| Crystal | Symmetry | Case | Method | Remark | Surface energy [J/m2] |
|---|---|---|---|---|---|
| rock-salt NZr(001) surface | No. 225 | thickness t = 20.5 Å | GGA-PBE | doubtful: it includes the strain energy of another functional's geometry | 1.34 |
| osbornite (NTi) | - | (110) face, thickness t = 7.5 Å | MEAM (force field) | - | 2.62 |
| HgSe₂Zn(11-20) surface | No. 160 | thickness t = 6.2 Å | LDA | - | 0.39 |
| MgO₃Si(100) surface | No. 12 | thickness t = 10.4 Å | GGA-PBE | - | 0.92 |